First-principles data

Cu substituting for Al at the Σ3 (111)[1-10] symmetric tilt grain boundary in CsCl-type NiAl, 1.76 solute atoms per nm²
functional: r2SCAN meta-GGA
remark: not checked against measurements; the solute's site lies off the boundary plane
segregation energy relative to the equivalent site in bulk NiAl (negative if bound), most stable site: -0.01 eV